DFT results

Within MS-B86bl, CuC2N3 (Pnma, no. 62) (12 GPa) is found to have a theoretical Eg (direct) of 2.211 eV.
Within r2SCAN meta-GGA, Sc8Fe3RuPd4 (I4/mmm) (-0.5% uniaxial strain along [001]) is found to have a near-Fermi-level density of states (DOS, window half-width ≈ 0.4 eV) of 0.322 states/eV per atom, an elastic strain energy of 0.292 meV atom⁻¹ and a uniaxial stress (tension positive) of -0.909 GPa.
Within HSE06 hybrid DFT, Pb3Zn4Te7 (Cm, no. 8) is found to have a mean atomic volume of 35.6 A^3/atom.
V2Nb2CN (P3m1, no. 156) was studied in MACE-MPA-0 (machine-learned potential), where its enthalpy of formation equals -0.66 eV per atom.
Within DFT-LDA, MgTiFe4 (F-43m, no. 216) is found to have a compression modulus of 194 GPa.
NiPd8In5 (Amm2, no. 38) (lattice parameters set to NiAg8In5 values) was studied in r2SCAN meta-GGA, where its mean distance to the closest neighbouring atom equals 2.823 Å and its mean distance between the palladium site and the 12 closest atoms equals 2.963 Å.
Within DFT (PBEsol), CoNiCu3 (Fmm2, no. 42) (Fmm2 ordering) is found to have a net magnetic moment μ of 0.42 Bohr magnetons per atom.
Ga7P5Sb2 (R3m, no. 160) (under biaxial strain of +1.5% in the (10-10) plane) was studied in r2SCAN meta-GGA, where its mean atomic volume equals 23.0 A^3/atom.
Within r2SCAN meta-GGA, Lu3O (P63/mcm) is found to have an enthalpy of formation of -1.51 eV per atom.
YCo2NiGa4 (R-3m) was studied in DFT (PBEsol), where its near-Fermi-level density of states (DOS, window half-width ≈ 0.2 eV) equals 0.573 states/eV per atom, its GH equals 54.40 GPa, its modulus of elasticity (Hill average) equals 142.3 GPa, its single-crystal elastic constant C11 equals 245.7 GPa, its single-crystal elastic constant C12 equals 101.7 GPa and its single-crystal elastic constant C13 equals 70.09 GPa.
L12 PtNi3 (Pm-3m) (+3% uniaxial strain along [110]) was studied in DFT-LDA, where its near-Fermi-level density of states (DOS, window half-width ≈ 0.2 eV) equals 1.721 states/eV per atom, its average electron speed at the Fermi level equals 2.438 10⁵ m/s, its spin polarization near the Fermi level equals -59.24 % and its largest on-site spin moment equals 0.651 Bohr magnetons.
Within PET-OMAD-S (machine-learned potential), SrAu2Zn2 (P4/nmm, no. 129) is found to have a mean atomic volume of 20.7 A^3/atom.